Simulation summary

Experiment gives unstrained C (diamond, Fd-3m) a smallest direct gap of 7.12 eV (single crystal, 133 K, reflectance). Calculations on cubic diamond (carbon) (+1% biaxial strain in the (001) plane) with DFT-PBEsol yield a calculated smallest direct gap of 5.290 eV.